DFT results

| crystal | system | functional | permanent dipole moment [D] |
|---|---|---|---|
| gaseous GaMe3(OMe2) | name: (dimethyl ether)trimethylgallium | ωB97M-V without VV10//ωB97X-D3(BJ) | 3.54 |